DFT results

r2SCAN+rVV10 predicts that GeWO5 [P21/c] has a calculated bandgap energy of 3.3 eV. r2SCAN meta-GGA gives V9Cr3Cu3Ga4SiC4 [R3] a bulk elastic modulus of 189 GPa.